Calculated properties

formula, space group, case, functional, remark, result
TaRhCu2, I-4m2, "Rh_Cu^× center (site 1 of 2), 36-atom cell, from the pure elements", SevenNet-0 (machine-learned potential), doubtful: it relaxed to a cell whose proportions differ from the given one's by over 8%, E_form -0.71 eV
Sr2Mg2SiGe, P4mm, "V_Si^× center, 24-atom cell", r2SCAN+D3(BJ)-ATM, -, average DOS within approximately ±0.4 eV of the Fermi level 0.316 states/eV per atom
NaClF2, R-3m, "(10-10) surface, 6.5 Å film", GGA-PBEsol, -, calculated minimum direct band gap 1.803 eV
W5MoAlNi, Pmm2, -, r²SCAN, -, average DOS within approximately ±0.4 eV of the Fermi level 0.615 states/eV per atom; Voigt–Reuss–Hill shear modulus 145.7 GPa; Hill Young's modulus E_H 371.8 GPa; ΔH_mix relative to W5MoAl2 (P-4m2) and W5MoNi2 (P-4m2) 1.435 meV per atom; Poisson's ratio ν_H in the Hill approximation 0.276; polycrystalline longitudinal elastic wave velocity v_l 5.552 km/s
KMoPO5Cl, P4/nmm, "(1 0 0) surface plane, 6.4 Å film", HSE06, -, mean NN distance 1.778 angstrom; film thickness (nucleus to nucleus) 6.508 angstrom; shortest interatomic distance 1.515 angstrom
Hf2TiRh2NiAl3, Amm2, "V_Rh^× center, 27-atom cell, from the pure elements", mBEEF, doubtful: it includes the strain energy of another functional's geometry, E_form 3.49 eV
Ir7Rh2, P-31m, "(11-20) surface, 4.7 Å film", r²SCAN, -, average DOS within approximately ±0.2 eV of the Fermi level 1.433 states/eV per atom
MgPd4As2, P1, "As_Mg^× center (12-fold site), 28-atom cell, from the pure elements", r²SCAN, -, E_form 1.32 eV
SrInP, -, "(100) film, about 7 Å thick (on the ordered crystal's own axes), with Ca for the outermost Sr", GGA-PBEsol, -, mean NN distance 2.602 angstrom; geometric thickness (center to center of the outermost atoms) 5.636 angstrom; substituent–host nearest-neighbor distance in the film 2.663 angstrom
TiAg3Zn12, P4/mmm, "V_Ag^× center (site 2 of 2), 32-atom cell", GGA-PBEsol, -, average DOS within approximately ±0.4 eV of the Fermi level 0.340 states/eV per atom
MoZnO4, -, "substitutional B impurity at the Zn site in a sheet, 1-in-6 replacement", r²SCAN, -, total magnetic moment per cell 1 μ_B; maximum spin magnetic moment on a single atom 0.438 μ_B
In6TeS3Se2, Cm, -, PET-OMAD-S+D3(BJ) (machine-learned potential), -, E_f -0.46 eV/atom